First-principles data

compound & space group & system & method & result \\
\hline
Pt8Na2P & Amm2 & (010) surface & DFT-r2SCAN & surface energy per unit area 1.35 J m⁻² \\
La6PtI10 & P-1 & - & r2SCAN+rVV10 & formation energy per atom -1.60 eV/atom \\
Ru4Sr3O16 & P-4 & - & r2SCAN+U & formation energy per atom -1.41 eV/atom \\
AcCu3O4 & Pm-3n & - & DFT-r2SCAN & site magnetic moment (max.) 0.38 Bohr magnetons; saturation magnetization 0.00 T; magnitude of the spin polarisation of the Fermi-level density of states 0.00 %; magnetic energy difference ΔE = E_other − EFM (lowest-energy other order) -8 meV per magnetic atom \\